Compound, Space group, System, Theory, Remark, Result
amorphous InGaZnO4 cooled from the melt at 270 K/ps, -, "O atom (neighbours Ga at 1.86 Å (which has 5 O), Ga at 1.87 Å (3 O), Zn at 1.95 Å (5 O); 3.23 Å from the defect) at an O vacancy (charge 0; the missing O was bonded to 1 In, 2 Ga and 1 Zn; nearest metals Ga at 1.5 Å, Zn at 1.7 Å, Ga at 2.4 Å, In at 2.5 Å and In at 3.5 Å), convolved with a 1 eV broadening function, energies calibrated on the observed peak of ZnO", LAK with a full core hole on r2SCAN geometries, not checked against measurements; a learned potential made the glass, "σ_peak (O K-edge absorption, 1st of 3 peaks) 1.19 Mb; σ_peak (O K-edge, 2nd of 3 peaks) 0.54 Mb; O K-edge absorption cross section at the 3rd of 3 peaks 0.50 Mb"
bixbyite In2O3, Ia-3, "Al on In's site, charge +1, spin 1/2, on the In site with 6 O at a mean 2.19 Å, about C2 symmetry, nucleus: In with 6 O at 2.12 to 2.34 Å, 2.34 Å from the atom with the most spin, mean of 2 alike", r2SCAN on HSE06 geometries, the isotropic part lacks core polarization, A_iso(¹¹⁵In) -36.6 MHz; ¹¹⁵In dipolar hyperfine coupling T (A∥ = A_iso + 2T) -1.62 MHz
aqueous cleavage of the Ti-N bond of Ti(OH)3-NHTi(OH)3 (a cluster model of the oxidised surface of a nitride of Ti) by HF2⁻ with NH4⁺, -, "3 extra explicit H2O, [preassociated etchant] = 1 M, via initial coordination of the entering group to the metal", PBE0-D3(BJ)/SMD//B3LYP-D4, "this method missed its lab check; includes the metal's uptake of water; the metal may hold too few waters; forms with a further bridge, which can be much lower, were left out", ΔGPC relative to isolated reactants (T = 25 °C) -105.3 kJ/mol
atomistic model 3 of SiO2 on the (001) surface of silicon, -, "Si atom (bonded to 1 F at 1.61 Å and 3 Si at 2.31 to 2.37 Å; bonded to the added F; 0.9 Å into the Si from the interface) at a Si dangling bond (backed by three Si, a centre of the Pb family) with added F (charge 0; 0.5 Å into the Si from the interface) in a stack", PBEsol ΔSCF on HSE06 geometries, atoms' shifts narrowly missed their lab check; one small model of the interface; the frozen core made Si's shifts 12% too large in test molecules, "Si 2p chemical shift relative to the same atom in the absence of the defect 0.89 eV; Si 2p chemical shift due to initial-state effects, relative to the same atom in the defect-free system 0.80 eV; screening part of the defect-induced Si 2p core-level shift (same atom, with vs. without the defect) 0.09 eV"
α-quartz SiO2, -, "Sc-for-Si substitution (Sc_Si), charge 0, spin 1/2, about C1 symmetry, nucleus: O with 1 Si at 1.59 Å and 1 Sc at 1.91 Å, 2.94 Å from the atom with the most spin", DD-PBE0 on HSE06 geometries, "HSE06, which gave the structure, may spread the hole too far", ¹⁷O isotropic hyperfine coupling constant -7.78 MHz; anisotropic ¹⁷O hyperfine coupling constant b (A∥ = a + 2b) -5.37 MHz; spin-up minus spin-down electron count in the atom's Voronoi cell 0.029 electrons
"Gd,Ti-codoped m-Hf0.5Zr0.5O2 (P21/c), 12.5% Gd and 6.25% Ti per cation site, compensating V_O on 3.12% of O sites", -, "no applied stress, one SQS realization with cell contents Hf13Zr13Gd4Ti2O62", PBEsol, not checked against measurements, "shortest pseudocubic lattice parameter 5.163 Å; intermediate pseudocubic lattice parameter 5.224 Å; max(apc, bpc, cpc) 5.283 Å"
an isolated pair of neutral K and Tl atoms, -, "lowest electronic state found, head-on collision, by centre-of-mass energy", scalar-relativistic MP2, not checked against measurements, minimum internuclear distance at a collision energy of 300 eV 0.880 Å; minimum internuclear distance at a collision energy of 1000 eV 0.637 Å; minimum internuclear distance at a collision energy of 3000 eV 0.4467 Å
borophosphosilicate glass with three B and two P to 14 Si (modelled as Si28B6P4O75), -, "one HCl molecule, at one cell's bottleneck, in a ring of 7 Si, 2 B and 9 O atoms, centred 2.1 Å from the nearest atom of the undisturbed glass, closest contact H to O 1.95 Å", r2SCAN on r2SCAN+rVV10 geometries, "not checked against measurements; the glass is a bond-switching model; for the intact gas, which may also react with the glass; the top is approximate, as no saddle converged", "activation energy for permeation, from the gas phase to the top of the easiest path through the glass 0.82 eV; diffusion barrier (highest point on the lowest-barrier path through the glass, relative to the lowest-energy site) 1.15 eV"
cyclo[CH2CH2CHCHCH]* → CpH* + H* on Ir(111), -, -, RPBE//rev-vdW-DF2, -, forward activation barrier from the adsorbed reactant 0.52 eV
tetragonal Ti2Cd, No. 139, -, PBEsol + Boltzmann transport with electron-phonon scattering, the same calculation in r2SCAN missed its lab check on Hall coefficients for a constant mean free path, initial slope dρ_H/dB of the ordinary Hall resistivity for B ∥ a at 295 K (negative if electron-like) 9.81 ×10⁻¹⁰ m³/C; low-field ordinary Hall coefficient RH at 295 K for B ∥ c 2.32 ×10⁻¹⁰ m³/C; orientationally averaged weak-field ordinary Hall coefficient at 295 K 7.31 ×10⁻¹⁰ m³/C; 295 K Hall mobility calculated from directional means (phonon scattering only) 20 cm²/Vs
gas-phase ion-pair formation e⁻ + Hf(NMe2)2(OiPr) → Hf(NMe2)2⁺ + OiPr⁻ + e⁻, -, -, B2GP-PLYP-D3(BJ)//ωB97X-D3(BJ), not checked against measurements, "Eth (thermochemical, 0 K) 9.06 eV"
CH3C(C)C(C)CH2(ads) → CH3C(C)C(C)CH(ads) + H(ads) on the Ru(10-11) surface, -, -, harmonic transition-state theory on rev-vdW-DF2, this method missed its lab check on barriers, "log10 of the forward rate constant in s⁻¹ at 200 °C 7.3; log10 of the forward rate constant in s⁻¹ at 300 °C 8.4; log10 of the forward rate constant in s⁻¹ at 400 °C 9.1; log10(k_rev/s⁻¹) at 300 °C, per site at unit coverages 7.2"